Simulation summary

According to rVV10, ReTiMo2Te8 [Pmm2] has a density of states N(E) averaged over approximately EF ± 0.4 eV of 0.603 states/eV per atom, a spin polarization near the Fermi level of 2.54 % and a largest single-site spin moment (m_max) of 0.180 μB. According to DFT-PBEsol, α-titanium aluminum carbide 312 (-1.5% uniaxial strain along [0001]) has a density of states N(E) averaged over approximately EF ± 0.4 eV of 0.310 states/eV per atom, an energy relative to the unstrained structure of 2.651 meV atom⁻¹ and a σ_uniaxial (tensile > 0) of -4.405 GPa. At the DFT-PBE level, Co4Ni4Ge3Si5 [Pm] shows a density of states N(E) averaged over approximately EF ± 0.4 eV of 0.389 states/eV per atom. According to DFT-PBEsol, BaMoO3 [C2/m] (on the lattice of BaBiO3) has a density of states N(E) averaged over approximately EF ± 0.4 eV of 0.482 states/eV per atom and a spin polarization near the Fermi level of -5.68 %. At the rev-vdW-DF2 level, Sn4PtTe10 [P-3m1] (at 6 GPa) shows a density of states N(E) averaged over approximately EF ± 0.4 eV of 0.497 states/eV per atom. According to DFT (r2SCAN), Nb3AsP2 [Cm] (Cm order with 25% unlike pairs) has a density of states N(E) averaged over approximately EF ± 0.4 eV of 0.251 states/eV per atom and an E_rel (reference: Cm ordering, 42% unlike pairs) of -3.746 meV atom⁻¹. According to RPBE+D3, Cu4BiAs3S4 [Pm] (+1.6% biaxial strain in the (001) plane, other dimensions held) (remark: doubtful: the average over energy may be far from the value at the Fermi level itself, and can even change the other way) has a density of states N(E) averaged over approximately EF ± 0.4 eV of 0.122 states/eV per atom. At the optB88-vdW level, SrMg2 [Cmcm] shows a density of states N(E) averaged over approximately EF ± 0.4 eV of 0.683 states/eV per atom.